| Formula | Space group | Theory | Result |
|---|---|---|---|
| RbNbV2O8 | Pnma | r2SCAN+rVV10 | compression modulus 36 GPa |
| Al7 Ga2 Pt6 | R-3 | DFT-LDA | volume per atom 15.6 Å³/atom |